First-principles data

In2O3: In2O3 with 1 N and 2 H added, in charge state −1, structure 642b15 / our DFT code (PBEsol) / relative energy (starting structure = 0): -3.08 eV
Cs₂S (cesium sulfide) [Fm-3m, No. 225], (331) surface plane / r2SCAN+rVV10 / E_surf: 0.26 J/m^2
Cs₃NaMo₂O₈ [P-3m1, No. 164] / DFT (r2SCAN) / theoretical density: 4.30 g/cc / E_compound − E_competing phases: 4 meV per atom / energy of cohesion: 4.92 eV atom⁻¹
CsGdO₂ [R3m, No. 160] / DFT (r2SCAN) / atomic volume: 19.2 Å³/atom
Cs₂TeF₆ [P6₃mc, No. 186] / r2SCAN+rVV10 / calculated band gap: 4.66 eV
[Mg(GeF₆)(pyrazine)2]_n / our DFT code (PBE-D4) / free diameter of the channel bottleneck: 3.56 Å / host–guest binding energy for CO₂: 45.3 kJ/mol / host–guest binding energy for C₂H₂: 48.9 kJ/mol / Xe binding energy: 35.2 kJ/mol
Cr₃O₂Cl₂ [C2/m, No. 12] / r2SCAN+U+rVV10 / theoretical density: 3.92 g/cc / E_compound − E_competing phases: 217 meV per atom
GaAs:Be ([Be] = 10^18.8 cm⁻³, growth temperature 800 °C, anion share 1) / VASP (PBEsol with hybrid band edges) / log10 of the free hole concentration p in cm⁻³: 18.74 / supersaturation in energy terms: -0.434 eV
K2CdBr2F2 [I4/mmm] / hybrid DFT (HSE06) / calculated band gap: 4.63 eV
Ge, doped with 10^20.21 cm⁻³ Be and 10^15 cm⁻³ C, grown at 450 °C / VASP (PBEsol with hybrid band edges) (remark: in holes, at the solubility limit) / log10 doping limit (cm⁻³): 13.57
CsScTe2 [R-3m] / hybrid DFT (HSE06) / calculated band gap: 1.53 eV
ZnO grown in a hydrogen ambient (10^0 bar, 1000 °C, anion share 0.8) with N at a doping level of 10^15.3 cm⁻³ and given a post-growth anneal at 900 °C / our DFT code (r2SCAN) (remark: hydrogen from H2 or its compound with the anion, whichever gives it the lower chemical potential; an upper limit) / log10 of the solubility limit in cm⁻³: 10.00
GaIn₃As₄ with +1.2% applied strain / DFT (PBEsol) / ΔE vs. binaries: 13.2 meV per atom
Ca₆IrPt₂ [P-62m, No. 189] / DFT (r2SCAN) / theoretical density: 6.02 g/cc / E_compound − E_competing phases: 19 meV per atom / energy of cohesion: 4.10 eV atom⁻¹ / D(EF): 0.33 per eV per atom
SnS:Li ([Li] = 10^19.1 cm⁻³, growth temperature 400 °C, anion share 1) / our DFT code (r2SCAN) (remark: an upper limit) / log10 of the compensating charge density in e/cm³: 12
CrTi₆S₈ [Pm, No. 6], (001) surface plane / RPBE / energy of hydrogen adsorption with the revised Perdew–Burke–Ernzerhof (RPBE) functional: 0.07 eV